Computed values

r2SCAN run on In1 N1, K substituting for In (K_In) (remark: this charge state isn't settled) finished: Bader charge of the K atom (defect charge +1) = 0.78 e, Bader charge of the K atom (defect charge 0) = 0.76 e
r2SCAN run on monoclinic ZrO2 in P21/c, Ga on Zr's site next to Y on Zr's site, charge -2 finished: Bader charge of O (one atom 0.8 Å from the defect's centre) = -1.33 e, Bader charge of O (one atom 2.2 Å from the defect's centre) = -1.30 e, Bader charge of O (one atom 2.4 Å from the defect's centre) = -1.30 e, Bader charge of O (one atom 2.5 Å from the defect's centre) = -1.38 e, Bader charge of Zr (one atom 2.8 Å from the defect's centre) = 2.65 e, Bader charge of O (one atom 3.0 Å from the defect's centre) = -1.37 e
rev-vdW-DF2 run on reaction SiH2I2* → SiHI2* + H* on Si-terminated C54-TiSi2(111) precovered with 3.9 (Cp) per nm², 1.82 nm² cell (remark: this method missed its lab check on clean surfaces' barriers; an adsorbed state may be short-lived; it may split as it lands; the layer has a lower arrangement that the search missed; the layer rearranges into a higher form than its reference, and a lower one may exist; only an estimate, as no saddle converged) finished: activation barrier from the adsorbed reactant = 1.08 eV
HSE06 run on beta-Ga2O3 in C2/m, S on O's site next to a vacancy of Ga, on the Ga site with 4 O neighbours at a mean 1.84 Å and the O site with 4 Ga neighbours at a mean 2.01 Å, net spin 1 μB at charge +2 and 0 μB at charge +1, in a metastable form at charge +2 and +1 (remark: it has rearranged away from the named sites; one charge is never the lowest (negative U); the same atoms are lower as another defect; the host also self-traps holes; such barriers missed their lab check, and real ones can be far lower) finished: classical capture barrier from the configuration-coordinate curves (hole capture at charge +1) = 0.06 eV, Marcus capture barrier (hole capture at charge +1) = 0.03 eV